{"formula": "clean Cu(110)", "case": "reaction [C6H6N]* + HfCl4 → Cl* + [C6H6N]HfCl3* at a full inhibitor layer of aniline (bound by aniline → C6H6N* + ½ H2; 3.7 per nm²), 1.08 nm² cell", "xc": "r2SCAN+rVV10", "Bader charge of the reacting Cu atom at the transition state [e]": 0.21, "Bader charge of the reacting N atom at the transition state [e]": -1.31, "Bader charge of the reacting Hf atom at the transition state [e]": 2.40, "Bader charge of the reacting Cl atom at the transition state [e]": -0.61}